DFT results

With DFT-r2SCAN, we obtain for Na substituting for Cd (site 3 of 3) in CuCd6InO8 (P-42m) (1 in 12) a length of lattice vector a of 5.020 angstrom, a unit cell dimension c of 9.923 angstrom, an average distance from the dopant site to its 4 nearest neighbors of 2.301 angstrom and a volumetric strain based on volume per atom of 0.520 %.